Calculated properties

| Compound | Space group | Theory | Result |
|---|---|---|---|
| ZnSe:Li ([Li] = 10^18 cm⁻³, growth temperature 500 °C, anion share 1) | - | VASP (PBEsol with hybrid band edges) | log10 of the hole concentration in cm⁻³ 14.68; log10 of the compensating charge concentration in cm⁻³ 17.67; supersaturation expressed as a chemical potential difference -0.161 eV |
| Hf2PS2 (0001) surface | #166 | DFT-r2SCAN | work function φ 5.3 eV |